tetragonal YAuBi₂ (100) surface in P4/nmm, 9.2 Å film
functional: HSEsol
calculated electronic band gap: 0.00 eV

W4Mn in I4/m
functional: HISS
calculated electronic band gap: 0.00 eV

orthorhombic MgPb₂Sn₂Se₅ (010) surface in Imm2, 12.0 Å film
functional: HSEsol
calculated electronic band gap: 1.08 eV

tetragonal CaZn₂Al₂ (110) surface in P4/nmm, 6.2 Å film
functional: OFR2
calculated electronic band gap: 0.00 eV

Sr2Pt2Al3 in C2/m
functional: HSE06
calculated electronic band gap: 0.00 eV

CoGe2, (100) film, about 7 Å thick, with Ir for the outermost Co
functional: HISS+SOC
calculated electronic band gap: 0.00 eV

triclinic Zn₃Cd₃Sn₅GeAs₁₂ in P1
functional: CAM-B3LYP
calculated electronic band gap: 2.60 eV

rhombohedral SrNiSi₂ (101̄0) surface in R3̄m, 5.6 Å film
functional: HSE06
calculated electronic band gap: 0.00 eV

monoclinic TiSn₃S₇Se in Pm, isolated sheet, 1 layer
functional: rev-vdW-DF2
remark: doubtful: the gap is so narrow that the bands may be crossed or inverted
calculated electronic band gap: 0.12 eV

tetragonal Au₅Sn₄ (001) surface in I4/m, 8.1 Å film
functional: HSE06
calculated electronic band gap: 0.00 eV

In4GaTe5 in Immm
functional: HSE12s
calculated electronic band gap: 0.00 eV

monoclinic ZrSnPtSe₅S in Cm
functional: HSE06
calculated electronic band gap: 1.31 eV